Formula & Symmetry & System & Method & Work function [eV] \\
\hline
Pd$_{3}$As & I$\bar{4}$ & (101) slab, outermost layer As, subsurface Pd & r²SCAN & 4.85 \\
Ca$_{3}$Bi$_{2}$O$_{7}$ & Cmc2$_{1}$ & (201) slab, outermost layer half a layer of Bi, subsurface Bi and 2 O & r²SCAN & 3.49 \\
Y$_{10}$In$_{3}$Sn$_{3}$ & P$\bar{6}$2m & (10$\bar{1}$0) slab, outermost layer 2 Y, subsurface 2 Y and InSn & r²SCAN & 2.91 \\
UNi$_{4}$Sn & F$\bar{4}$3m & (110) slab, outermost layer half a layer of Ni, subsurface UNi$_{2}$Sn & r²SCAN & 4.18 \\